Calculated properties

Within r2SCAN+rVV10, FeCu₇ (#225) (remark: not the ground state) is found to have a magnetic moment of 0.37 μB/atom. Within MS-B86bl, CrBi₄Te₇ (#12) (+1.6% biaxial strain in the (010) plane) is found to have a magnetic moment of 0.33 μB/atom.